Simulation summary

BaScAlO4 [Imma] | DFT-r2SCAN | hole eff. mass (directional harmonic avg.): 1.205 m0